Simulation summary

1. NiCu3O6 in No. 65, (0 2 1)-oriented surface: r2SCAN E_surf 1.2 J m-2
2. Zn3Rb2O4 in No. 15: r2SCAN calculated electronic band gap 2.0 eV
3. Al8Cu4Th in No. 139: r2SCAN+rVV10 V/N 15 Å^3/atom
4. IrMg2Gd in No. 63, (1 3 0)-oriented surface: r2SCAN work function Φ 3.2 eV
5. BaYCuS3 in Cmcm: r2SCAN+rVV10 net magnetization 0.0 Bohr magnetons per atom
6. AuLa4 in No. 87: PBEsol bulk modulus B 31 GPa
7. Be4KP3 in No. 123: r2SCAN bulk modulus B 56 GPa
8. layered perovskite MoSr2O4 in No. 139, compare: elements: LDA volume in the local-density approximation 13.37 Å^3/atom, E_form calculated within the LDA -2.873 eV/atom, largest atomic magnetic moment in the local density approximation 0.00 μ_B
9. PdK2Br4 in No. 123: r2SCAN+rVV10 ρ 3.67 g/cc, formation energy ΔE_cp relative to the most competing phases -17 meV atom⁻¹, cohesion energy 3.07 eV/atom; vs experiment: density = 3.559 g/cm³
10. ZnHgSiS4 in No. 82, neutral sulfur vacancy (V_S), sulfur-rich environment: r2SCAN formation enthalpy 2.0 eV
11. Ir2LaB2C in No. 139: r2SCAN surface energy γ of the lowest-energy face in its most stable termination 1.27 J m-2, WF of the most easily formed facet in its most stable termination 3.10 eV
12. SnPb3Te4 in No. 160, treated as non-magnetic: HSEsol formation energy per atom -0.4 eV/atom
13. Sc2Se2S in No. 12, interstitial cobalt atom (Co_i): the study of a defect (r2SCAN, against HSE06's band edges) mid-gap defect formation energy in the most favourable chemical-potential limit 0.27 eV, formation energy of the interstitial with the Fermi level at midgap, referenced to the pure element 0.27 eV
14. Bi2In5Te in No. 140, (1 1 4)-oriented surface: r2SCAN+rVV10 E_surf 0.4 J m-2
15. Al4Si in I4/m, interstitial Zn: r2SCAN lattice volume expansion due to a single zinc interstitial 35.0 Å³, ΔM_tot of the cell on adding one Zn atom 0.00 μ_B
16. CaFe2O4-type Y2SrO4, substitutional rubidium impurity at the strontium site (Rb_Sr): the study of a defect (r2SCAN, against HSE06's band edges, with one trapped carrier's self-interaction removed) mid-gap defect formation energy in the most favourable chemical-potential limit -0.07 eV